rMS-RPBEl predicts that Ta2Pd [P4/nmm, No. 129] (+1.5% shear strain between [001] and [100]) has an electronic DOS in a window of about ±0.2 eV centered on the Fermi energy of 0.809 states/eV per atom.
PBEsol+SOC predicts that HfPt2Si2 [I4/mmm] has an electronic DOS in a window of about ±0.2 eV centered on the Fermi energy of 0.588 states/eV per atom.
r2SCAN predicts that Sr3In [P4/mmm, No. 123] has an electronic DOS in a window of about ±0.2 eV centered on the Fermi energy of 0.873 states/eV per atom, a mean carrier speed at the Fermi energy of 4.132 10⁵ m/s, an orientationally averaged unscreened plasma frequency of 3.533 eV, a Drude plasma frequency for light polarized in the basal plane of 3.350 eV, a Drude plasma energy ħω_p along the c axis of 3.874 eV and a direction-averaged ρλ of 20.30 10⁻¹⁶ Ω m².
OFR2 predicts that Ta4Mo [R-3m] (+2.25% uniaxial strain along [11-20], other dimensions held) has an electronic DOS in a window of about ±0.2 eV centered on the Fermi energy of 1.093 states/eV per atom, an energy relative to the unstrained structure of 7.629 meV per atom and a uniaxial stress (+ tensile, − compressive) of 6.539 GPa.
WC predicts that TiP-type zirconium monoarsenide [P63/mmc, No. 194] (started as P63/mmc) has an electronic DOS in a window of about ±0.2 eV centered on the Fermi energy of 0.304 states/eV per atom.
WC predicts that TaRu5 [P4/mmm, No. 123] has an electronic DOS in a window of about ±0.2 eV centered on the Fermi energy of 0.989 states/eV per atom.
optB88-vdW predicts that Fe2NiGa [F-43m, No. 216] has an electronic DOS in a window of about ±0.2 eV centered on the Fermi energy of 0.552 states/eV per atom, a mean carrier speed at the Fermi energy of 3.686 10⁵ m/s, a spin polarisation in the vicinity of the Fermi level of -10.63 % and a largest local magnetic moment (spin contribution) of 2.579 Bohr magnetons.
AM05 gives ZnSn5 [Cmmm] an electronic DOS in a window of about ±0.2 eV centered on the Fermi energy of 0.519 states/eV per atom.
PBEsol gives WAgPtNi [I-4m2, No. 119] (on the lattice of WRhPtNi) an electronic DOS in a window of about ±0.2 eV centered on the Fermi energy of 0.848 states/eV per atom, a mean carrier speed at the Fermi energy of 2.583 10⁵ m/s, a largest local magnetic moment (spin contribution) of 0.000 Bohr magnetons, an orientationally averaged unscreened plasma frequency of 3.696 eV, a Drude plasma frequency for light polarized in the basal plane of 4.223 eV and a Drude plasma energy ħω_p along the c axis of 2.305 eV.
PBEsol predicts that Ba2CaAu [Amm2] has an electronic DOS in a window of about ±0.2 eV centered on the Fermi energy of 1.126 states/eV per atom, a mean carrier speed at the Fermi energy of 2.411 10⁵ m/s, a Voigt–Reuss–Hill shear modulus of 6.80 GPa, a VRH-averaged elastic modulus E of 17.96 GPa, an orientationally averaged unscreened plasma frequency of 2.480 eV and a direction-averaged ρλ of 22.73 10⁻¹⁶ Ω m².
HSE06 predicts that InLuZn [P-62m, No. 189] (remark: doubtful) has an electronic DOS in a window of about ±0.2 eV centered on the Fermi energy of 0.238 states/eV per atom.
LDA predicts that L12 TiRh3 has an electronic DOS in a window of about ±0.2 eV centered on the Fermi energy of 0.957 states/eV per atom and a mean carrier speed at the Fermi energy of 3.968 10⁵ m/s.